First-principles data

Formula & Case & Method & Remark & Result \\
\hline
otherwise clean Si(001)-2×1, with its top two layers of Ge & reaction H* + H* → H2(g) (recombinative desorption) at the two atoms of one dimer (Ge-H and Ge-H), 2.36 nm² cell & transition-state theory on r²SCAN+rVV10 & this method missed its lab check on barriers; a higher saddle may lie on the way; other bonds change too; the surface rearranged as it relaxed & log k (base 10, s⁻¹), 400 °C -0.7; log k (base 10, s⁻¹), 600 °C 2.6; log k (base 10, s⁻¹), 800 °C 4.7; log k (base 10, s⁻¹), 1000 °C 6.1 \\
β-Si3N4(0001) with 6.0 NH2 and 6.0 NH per nm² & reaction N-SiH2(NEt2)* + NH2 → N-SiH(NEt2)* + NH3 (hydrogen abstraction by a radical; following N-H* + SiH2(NEt2)2 → N-SiH2(NEt2)* + HNEt2; the grafted Si is bonded to one NH of the surface), 1.50 nm² cell & transition-state theory on HSE06-D3(BJ)//r²SCAN+rVV10 with a CCSD(T) cluster correction & not checked against measurements & common logarithm of the rate coefficient in s⁻¹ for reaction from the adsorbed state at T = 300 °C 10.0 \\